First-principles data

| crystal | space group | case | theory | result |
|---|---|---|---|---|
| Mn3GeH | Pm-3m | element: H | r²SCAN | energy above rivals once emptied of H 16 meV per atom |
| FeThI$_4$Cl$_2$ | C2/c | - | r2SCAN+U | density 4.37 g/cm³; energy above competing phases 49 meV/atom |
| ThRh$_6$SbAs$_3$ | P$\bar{6}$m2 | - | r²SCAN | volume 16.6 Å³/atom |
| Cu$_5$O$_2$Cl$_6$ | P$\bar{1}$ | - | r2SCAN+rVV10 | energy of formation -0.74 eV/atom |
| Rb$_4$CrO(CO$_3$)$_2$(HCO$_3$) | Pm | - | r2SCAN+U | net moment 0.00 μB/atom |
| MoSiO$_5$ | Cc | - | HSE06 | computed band gap 3.65 eV |
| lithium barium tin selenide (Li2BaSnSe4) | #121 | - | r2SCAN+rVV10 | volume 26.8 Å³/atom |
| LaYNiMnO$_6$ | Pc | - | r²SCAN | largest atomic moment 2.55 μB; magnetisation 0.00 T; lead of parallel spins over the best other order -1 meV per magnetic atom |